{"compound": "gas-phase reaction BH2Br → BBr + H2", "method": "ωB97M(2)//PBE0-D3(BJ)", "remark": "not checked against measurements", "reaction enthalpy at 298 K [kJ/mol]": 280.6}